First-principles data

A (100)-oriented surface of AlAsO4 (aluminum arsenate) in I41md was studied in band alignment in G0W0 (on r2SCAN's bands), where its G0W0 ionization potential equals 9.61 eV and its EA (G0W0, most stable surface) equals 5.81 eV.
Within band alignment in G0W0 (on r2SCAN's bands), a Bi6MoO9Cl6(001) slab in P21/m is found to have a G0W0 ionization potential of 8.74 eV and an EA (G0W0, most stable surface) of 6.51 eV.